Simulation summary

formula & space group & system & functional & remark & result \\
\hline
Cu$_{2}$CdGeTe$_{4}$ & I$\bar{4}$2m & -1% uniaxial strain along [001] & GAM & - & volume 31.5 Å³ per atom \\
TiV$_{3}$O$_{8}$ & Pm & +1.2% shear strain between [100] and [010] & r2SCAN meta-GGA & - & magnetic moment 0.25 μB per atom \\
Fe7InN2 & Fm-3m & - & MS-PBEl & - & density of states within about 0.2 eV of the Fermi level 0.572 states/eV per atom; spin polarisation near the Fermi level -45.83 %; largest spin moment on one atom 3.128 μB \\
BaTiSe$_{3}$ & P6$_{3}$/mmc & - & DFT-LDA & doubtful: it includes the strain energy of another functional's geometry & formation energy -1.52 eV per atom \\